Within Boltzmann equation in PET-MAD, on a structure that the potential relaxed and DFT didn't, Cs<sub>2</sub>Au<sub>2</sub>TiTe<sub>4</sub> (space group P4<sub>2</sub>/mcm) (temperature: 300) is found to have a mean lattice thermal conductivity at 300 K by the Boltzmann equation in a learned potential of 0.42 W/(m K), a lattice thermal conductivity in its best direction at 300 K by the Boltzmann equation in a learned potential of 0.47 W/(m K), a lattice thermal conductivity in its worst direction at 300 K by the Boltzmann equation in a learned potential of 0.33 W/(m K), a ratio of the best direction's lattice thermal conductivity to the worst's at 300 K by the Boltzmann equation in a learned potential of 1.43, a mean lattice thermal conductivity with one isotope of each element at 300 K by the Boltzmann equation in a learned potential of 0.44 W/(m K) and a mean width of the phonons, as a share of their frequency, at 300 K by the Boltzmann equation in a learned potential of 7.3 %.

Within Boltzmann equation in PET-OMAD (on a structure that the potential relaxed and DFT didn't), HfO<sub>2</sub> (space group Pnma) (temperature: 300) is found to have a mean lattice thermal conductivity at 300 K by the Boltzmann equation in a learned potential of 13.88 W/(m K). When HfO2 (monoclinic, P21/c) is measured, the thermal conductivity is 1.14 W/(m K).

Within Boltzmann equation in PET-MAD, on a structure that the potential relaxed and DFT didn't, PdPt<sub>2</sub>S<sub>6</sub> (space group P-3m1) (temperature: 300) is found to have a mean lattice thermal conductivity at 300 K by the Boltzmann equation in a learned potential of 94.30 W/(m K), a lattice thermal conductivity in its best direction at 300 K by the Boltzmann equation in a learned potential of 140.75 W/(m K), a lattice thermal conductivity in its worst direction at 300 K by the Boltzmann equation in a learned potential of 1.39 W/(m K), a ratio of the best direction's lattice thermal conductivity to the worst's at 300 K by the Boltzmann equation in a learned potential of 100.95, a mean lattice thermal conductivity with one isotope of each element at 300 K by the Boltzmann equation in a learned potential of 102.87 W/(m K) and a mean width of the phonons, as a share of their frequency, at 300 K by the Boltzmann equation in a learned potential of 0.3 %.

ScSiAsS2 (space group Pmn21) (temperature: 300) was studied in Boltzmann equation in PET-OMAD (on a structure that the potential relaxed and DFT didn't), where its mean lattice thermal conductivity at 300 K by the Boltzmann equation in a learned potential equals 8.30 W/(m K), its lattice thermal conductivity in its best direction at 300 K by the Boltzmann equation in a learned potential equals 13.10 W/(m K), its lattice thermal conductivity in its worst direction at 300 K by the Boltzmann equation in a learned potential equals 3.90 W/(m K), its ratio of the best direction's lattice thermal conductivity to the worst's at 300 K by the Boltzmann equation in a learned potential equals 3.37, its mean lattice thermal conductivity with one isotope of each element at 300 K by the Boltzmann equation in a learned potential equals 8.40 W/(m K) and its mean width of the phonons, as a share of their frequency, at 300 K by the Boltzmann equation in a learned potential equals 1.1 %.

TaCoCd2O6 (space group R-3, rhombohedral) (temperature: 300) was studied in Boltzmann equation in PET-MAD, on a structure that the potential relaxed and DFT didn't, where its mean lattice thermal conductivity at 300 K by the Boltzmann equation in a learned potential equals 2.65 W/(m K), its lattice thermal conductivity in its best direction at 300 K by the Boltzmann equation in a learned potential equals 2.73 W/(m K), its lattice thermal conductivity in its worst direction at 300 K by the Boltzmann equation in a learned potential equals 2.51 W/(m K), its ratio of the best direction's lattice thermal conductivity to the worst's at 300 K by the Boltzmann equation in a learned potential equals 1.09, its mean lattice thermal conductivity with one isotope of each element at 300 K by the Boltzmann equation in a learned potential equals 2.66 W/(m K) and its mean width of the phonons, as a share of their frequency, at 300 K by the Boltzmann equation in a learned potential equals 4.1 %.

Within Boltzmann equation in PET-OMat, on a structure that the potential relaxed and DFT didn't, BaNd<sub>2</sub>UO<sub>7</sub> (space group Cmcm) (temperature: 300) is found to have a mean lattice thermal conductivity at 300 K by the Boltzmann equation in a learned potential of 2.66 W/(m K), a lattice thermal conductivity in its best direction at 300 K by the Boltzmann equation in a learned potential of 2.76 W/(m K), a lattice thermal conductivity in its worst direction at 300 K by the Boltzmann equation in a learned potential of 2.54 W/(m K), a ratio of the best direction's lattice thermal conductivity to the worst's at 300 K by the Boltzmann equation in a learned potential of 1.09, a mean lattice thermal conductivity with one isotope of each element at 300 K by the Boltzmann equation in a learned potential of 2.66 W/(m K) and a mean width of the phonons, as a share of their frequency, at 300 K by the Boltzmann equation in a learned potential of 3.7 %.

Within Boltzmann equation in PET-MAD, on a structure that the potential relaxed and DFT didn't, K<sub>2</sub>CaNb<sub>4</sub>O<sub>8</sub> (space group P2<sub>1</sub>/m) (temperature: 300) is found to have a mean lattice thermal conductivity at 300 K by the Boltzmann equation in a learned potential of 17.73 W/(m K), a lattice thermal conductivity in its best direction at 300 K by the Boltzmann equation in a learned potential of 24.48 W/(m K), a lattice thermal conductivity in its worst direction at 300 K by the Boltzmann equation in a learned potential of 7.88 W/(m K), a ratio of the best direction's lattice thermal conductivity to the worst's at 300 K by the Boltzmann equation in a learned potential of 3.11, a mean lattice thermal conductivity with one isotope of each element at 300 K by the Boltzmann equation in a learned potential of 18.06 W/(m K) and a mean width of the phonons, as a share of their frequency, at 300 K by the Boltzmann equation in a learned potential of 0.6 %.

Within Boltzmann equation in PET-OMat, on a structure that the potential relaxed and DFT didn't, SrU2O7 (space group R-3m) (temperature: 300) is found to have a mean lattice thermal conductivity at 300 K by the Boltzmann equation in a learned potential of 3.46 W/(m K), a lattice thermal conductivity in its best direction at 300 K by the Boltzmann equation in a learned potential of 3.54 W/(m K), a lattice thermal conductivity in its worst direction at 300 K by the Boltzmann equation in a learned potential of 3.42 W/(m K), a ratio of the best direction's lattice thermal conductivity to the worst's at 300 K by the Boltzmann equation in a learned potential of 1.03, a mean lattice thermal conductivity with one isotope of each element at 300 K by the Boltzmann equation in a learned potential of 3.46 W/(m K) and a mean width of the phonons, as a share of their frequency, at 300 K by the Boltzmann equation in a learned potential of 4.7 %.

Within Boltzmann equation in PET-OMat, on a structure that the potential relaxed and DFT didn't, Sm3Ga5ZrO14 (space group P3) (temperature: 300) is found to have a mean lattice thermal conductivity at 300 K by the Boltzmann equation in a learned potential of 1.13 W/(m K), a lattice thermal conductivity in its best direction at 300 K by the Boltzmann equation in a learned potential of 1.39 W/(m K), a lattice thermal conductivity in its worst direction at 300 K by the Boltzmann equation in a learned potential of 1.00 W/(m K), a ratio of the best direction's lattice thermal conductivity to the worst's at 300 K by the Boltzmann equation in a learned potential of 1.38, a mean lattice thermal conductivity with one isotope of each element at 300 K by the Boltzmann equation in a learned potential of 1.13 W/(m K) and a mean width of the phonons, as a share of their frequency, at 300 K by the Boltzmann equation in a learned potential of 4.1 %.

Within Boltzmann equation in PET-MAD, on a structure that the potential relaxed and DFT didn't, CuScS<sub>2</sub> (space group P3m1) (temperature: 300) is found to have a mean lattice thermal conductivity at 300 K by the Boltzmann equation in a learned potential of 4.42 W/(m K), a lattice thermal conductivity in its best direction at 300 K by the Boltzmann equation in a learned potential of 4.78 W/(m K), a lattice thermal conductivity in its worst direction at 300 K by the Boltzmann equation in a learned potential of 3.70 W/(m K), a ratio of the best direction's lattice thermal conductivity to the worst's at 300 K by the Boltzmann equation in a learned potential of 1.29, a mean lattice thermal conductivity with one isotope of each element at 300 K by the Boltzmann equation in a learned potential of 4.44 W/(m K) and a mean width of the phonons, as a share of their frequency, at 300 K by the Boltzmann equation in a learned potential of 3.0 %.

Within Boltzmann equation in PET-MAD (on a structure that the potential relaxed and DFT didn't), SrNb<sub>2</sub>S<sub>4</sub> (space group Imm2) (temperature: 300) is found to have a mean lattice thermal conductivity at 300 K by the Boltzmann equation in a learned potential of 9.10 W/(m K), a lattice thermal conductivity in its best direction at 300 K by the Boltzmann equation in a learned potential of 14.00 W/(m K), a lattice thermal conductivity in its worst direction at 300 K by the Boltzmann equation in a learned potential of 4.20 W/(m K), a ratio of the best direction's lattice thermal conductivity to the worst's at 300 K by the Boltzmann equation in a learned potential of 3.31, a mean lattice thermal conductivity with one isotope of each element at 300 K by the Boltzmann equation in a learned potential of 9.20 W/(m K) and a mean width of the phonons, as a share of their frequency, at 300 K by the Boltzmann equation in a learned potential of 0.7 %.

La<sub>4</sub>O<sub>5</sub>Se (space group P-3m1) (temperature: 300) was studied in Boltzmann equation in PET-MAD, on a structure that the potential relaxed and DFT didn't, where its mean lattice thermal conductivity at 300 K by the Boltzmann equation in a learned potential equals 2.24 W/(m K), its lattice thermal conductivity in its best direction at 300 K by the Boltzmann equation in a learned potential equals 2.47 W/(m K), its lattice thermal conductivity in its worst direction at 300 K by the Boltzmann equation in a learned potential equals 1.77 W/(m K), its ratio of the best direction's lattice thermal conductivity to the worst's at 300 K by the Boltzmann equation in a learned potential equals 1.39, its mean lattice thermal conductivity with one isotope of each element at 300 K by the Boltzmann equation in a learned potential equals 2.26 W/(m K) and its mean width of the phonons, as a share of their frequency, at 300 K by the Boltzmann equation in a learned potential equals 4.1 %.

GaAcO3 (space group Pm-3m) (temperature: 300) was studied in Boltzmann equation in PET-MAD (on a structure that the potential relaxed and DFT didn't), where its mean lattice thermal conductivity at 300 K by the Boltzmann equation in a learned potential equals 6.40 W/(m K), its lattice thermal conductivity in its best direction at 300 K by the Boltzmann equation in a learned potential equals 6.40 W/(m K), its lattice thermal conductivity in its worst direction at 300 K by the Boltzmann equation in a learned potential equals 6.40 W/(m K), its ratio of the best direction's lattice thermal conductivity to the worst's at 300 K by the Boltzmann equation in a learned potential equals 1.00, its mean lattice thermal conductivity with one isotope of each element at 300 K by the Boltzmann equation in a learned potential equals 6.40 W/(m K) and its mean width of the phonons, as a share of their frequency, at 300 K by the Boltzmann equation in a learned potential equals 3.5 %.

Li<sub>2</sub>GeS<sub>3</sub> (space group C2/m) (temperature: 300) was studied in Boltzmann equation in PET-MAD, on a structure that the potential relaxed and DFT didn't, where its mean lattice thermal conductivity at 300 K by the Boltzmann equation in a learned potential equals 3.16 W/(m K), its lattice thermal conductivity in its best direction at 300 K by the Boltzmann equation in a learned potential equals 4.71 W/(m K), its lattice thermal conductivity in its worst direction at 300 K by the Boltzmann equation in a learned potential equals 2.14 W/(m K), its ratio of the best direction's lattice thermal conductivity to the worst's at 300 K by the Boltzmann equation in a learned potential equals 2.20, its mean lattice thermal conductivity with one isotope of each element at 300 K by the Boltzmann equation in a learned potential equals 3.19 W/(m K) and its mean width of the phonons, as a share of their frequency, at 300 K by the Boltzmann equation in a learned potential equals 5.2 %.

Within Boltzmann equation in PET-OMat, on a structure that the potential relaxed and DFT didn't, PbMg(CO<sub>3</sub>)<sub>2</sub> (space group R-3) (temperature: 300) is found to have a mean lattice thermal conductivity at 300 K by the Boltzmann equation in a learned potential of 1.94 W/(m K), a lattice thermal conductivity in its best direction at 300 K by the Boltzmann equation in a learned potential of 1.94 W/(m K), a lattice thermal conductivity in its worst direction at 300 K by the Boltzmann equation in a learned potential of 1.93 W/(m K), a ratio of the best direction's lattice thermal conductivity to the worst's at 300 K by the Boltzmann equation in a learned potential of 1.01, a mean lattice thermal conductivity with one isotope of each element at 300 K by the Boltzmann equation in a learned potential of 1.94 W/(m K) and a mean width of the phonons, as a share of their frequency, at 300 K by the Boltzmann equation in a learned potential of 4.3 %.

half-Heusler TiPtGe (space group F-43m) (temperature: 300) was studied in Boltzmann equation in PET-MAD (on a structure that the potential relaxed and DFT didn't), where its mean lattice thermal conductivity at 300 K by the Boltzmann equation in a learned potential equals 27.10 W/(m K), its lattice thermal conductivity in its best direction at 300 K by the Boltzmann equation in a learned potential equals 27.10 W/(m K), its lattice thermal conductivity in its worst direction at 300 K by the Boltzmann equation in a learned potential equals 27.1 W/(m K), its ratio of the best direction's lattice thermal conductivity to the worst's at 300 K by the Boltzmann equation in a learned potential equals 1.00, its mean lattice thermal conductivity with one isotope of each element at 300 K by the Boltzmann equation in a learned potential equals 27.90 W/(m K) and its mean width of the phonons, as a share of their frequency, at 300 K by the Boltzmann equation in a learned potential equals 0.5 %.

Within Boltzmann equation in PET-MAD, on a structure that the potential relaxed and DFT didn't, RbScO2 (space group Pna21) (temperature: 300) is found to have a mean lattice thermal conductivity at 300 K by the Boltzmann equation in a learned potential of 1.45 W/(m K), a lattice thermal conductivity in its best direction at 300 K by the Boltzmann equation in a learned potential of 1.62 W/(m K), a lattice thermal conductivity in its worst direction at 300 K by the Boltzmann equation in a learned potential of 1.32 W/(m K), a ratio of the best direction's lattice thermal conductivity to the worst's at 300 K by the Boltzmann equation in a learned potential of 1.22, a mean lattice thermal conductivity with one isotope of each element at 300 K by the Boltzmann equation in a learned potential of 1.45 W/(m K) and a mean width of the phonons, as a share of their frequency, at 300 K by the Boltzmann equation in a learned potential of 6.8 %.

Zn2GaTaN4 (space group Pmn21) (temperature: 300) was studied in Boltzmann equation in PET-MAD, on a structure that the potential relaxed and DFT didn't, where its mean lattice thermal conductivity at 300 K by the Boltzmann equation in a learned potential equals 47.96 W/(m K), its lattice thermal conductivity in its best direction at 300 K by the Boltzmann equation in a learned potential equals 52.21 W/(m K), its lattice thermal conductivity in its worst direction at 300 K by the Boltzmann equation in a learned potential equals 42.09 W/(m K), its ratio of the best direction's lattice thermal conductivity to the worst's at 300 K by the Boltzmann equation in a learned potential equals 1.24, its mean lattice thermal conductivity with one isotope of each element at 300 K by the Boltzmann equation in a learned potential equals 51.07 W/(m K) and its mean width of the phonons, as a share of their frequency, at 300 K by the Boltzmann equation in a learned potential equals 0.5 %.

AcBr3 (space group Cmcm) (temperature: 300) was studied in Boltzmann equation in PET-MAD, on a structure that the potential relaxed and DFT didn't, where its mean lattice thermal conductivity at 300 K by the Boltzmann equation in a learned potential equals 0.73 W/(m K), its lattice thermal conductivity in its best direction at 300 K by the Boltzmann equation in a learned potential equals 0.90 W/(m K), its lattice thermal conductivity in its worst direction at 300 K by the Boltzmann equation in a learned potential equals 0.51 W/(m K), its ratio of the best direction's lattice thermal conductivity to the worst's at 300 K by the Boltzmann equation in a learned potential equals 1.78, its mean lattice thermal conductivity with one isotope of each element at 300 K by the Boltzmann equation in a learned potential equals 0.73 W/(m K) and its mean width of the phonons, as a share of their frequency, at 300 K by the Boltzmann equation in a learned potential equals 5.5 %.

Within Boltzmann equation in PET-MAD, on a structure that the potential relaxed and DFT didn't, Li<sub>3</sub>Mg<sub>2</sub>SbO<sub>6</sub> (space group C2/m) (temperature: 300) is found to have a mean lattice thermal conductivity at 300 K by the Boltzmann equation in a learned potential of 4.69 W/(m K), a lattice thermal conductivity in its best direction at 300 K by the Boltzmann equation in a learned potential of 5.96 W/(m K), a lattice thermal conductivity in its worst direction at 300 K by the Boltzmann equation in a learned potential of 3.00 W/(m K), a ratio of the best direction's lattice thermal conductivity to the worst's at 300 K by the Boltzmann equation in a learned potential of 1.99, a mean lattice thermal conductivity with one isotope of each element at 300 K by the Boltzmann equation in a learned potential of 4.72 W/(m K) and a mean width of the phonons, as a share of their frequency, at 300 K by the Boltzmann equation in a learned potential of 4.2 %.

Within Boltzmann equation in PET-MAD, on a structure that the potential relaxed and DFT didn't, SrGa2S4 (space group Cccm) (temperature: 300) is found to have a mean lattice thermal conductivity at 300 K by the Boltzmann equation in a learned potential of 3.38 W/(m K), a lattice thermal conductivity in its best direction at 300 K by the Boltzmann equation in a learned potential of 5.40 W/(m K), a lattice thermal conductivity in its worst direction at 300 K by the Boltzmann equation in a learned potential of 2.37 W/(m K), a ratio of the best direction's lattice thermal conductivity to the worst's at 300 K by the Boltzmann equation in a learned potential of 2.28, a mean lattice thermal conductivity with one isotope of each element at 300 K by the Boltzmann equation in a learned potential of 3.41 W/(m K) and a mean width of the phonons, as a share of their frequency, at 300 K by the Boltzmann equation in a learned potential of 2.5 %.

Within Boltzmann equation in PET-MAD, on a structure that the potential relaxed and DFT didn't, RbAgO (space group I4/mmm) (temperature: 300) is found to have a mean lattice thermal conductivity at 300 K by the Boltzmann equation in a learned potential of 1.83 W/(m K), a lattice thermal conductivity in its best direction at 300 K by the Boltzmann equation in a learned potential of 1.88 W/(m K), a lattice thermal conductivity in its worst direction at 300 K by the Boltzmann equation in a learned potential of 1.73 W/(m K), a ratio of the best direction's lattice thermal conductivity to the worst's at 300 K by the Boltzmann equation in a learned potential of 1.08, a mean lattice thermal conductivity with one isotope of each element at 300 K by the Boltzmann equation in a learned potential of 1.84 W/(m K) and a mean width of the phonons, as a share of their frequency, at 300 K by the Boltzmann equation in a learned potential of 3.0 %.

Within Boltzmann equation in PET-OMat (on a structure that the potential relaxed and DFT didn't), HgZrV2O8 (space group I-4) (temperature: 300) is found to have a mean lattice thermal conductivity at 300 K by the Boltzmann equation in a learned potential of 2.00 W/(m K), a lattice thermal conductivity in its best direction at 300 K by the Boltzmann equation in a learned potential of 2.30 W/(m K), a lattice thermal conductivity in its worst direction at 300 K by the Boltzmann equation in a learned potential of 1.50 W/(m K), a ratio of the best direction's lattice thermal conductivity to the worst's at 300 K by the Boltzmann equation in a learned potential of 1.56, a mean lattice thermal conductivity with one isotope of each element at 300 K by the Boltzmann equation in a learned potential of 2.00 W/(m K) and a mean width of the phonons, as a share of their frequency, at 300 K by the Boltzmann equation in a learned potential of 4.9 %.

Within Boltzmann equation in PET-MAD, on a structure that the potential relaxed and DFT didn't, LaLuSe3 (space group Cmcm) (temperature: 300) is found to have a mean lattice thermal conductivity at 300 K by the Boltzmann equation in a learned potential of 2.26 W/(m K), a lattice thermal conductivity in its best direction at 300 K by the Boltzmann equation in a learned potential of 3.02 W/(m K), a lattice thermal conductivity in its worst direction at 300 K by the Boltzmann equation in a learned potential of 1.80 W/(m K), a ratio of the best direction's lattice thermal conductivity to the worst's at 300 K by the Boltzmann equation in a learned potential of 1.67, a mean lattice thermal conductivity with one isotope of each element at 300 K by the Boltzmann equation in a learned potential of 2.30 W/(m K) and a mean width of the phonons, as a share of their frequency, at 300 K by the Boltzmann equation in a learned potential of 1.5 %.